DFT results

At the rev-vdW-DF2 level, HNMe2 adsorbed on Ir(111), with a quarter layer of O in fcc hollows (2×2) (molecularly adsorbed at 0.98 per nm²) shows a shortest bond from adsorbate N to surface Ir of 2.23 Å.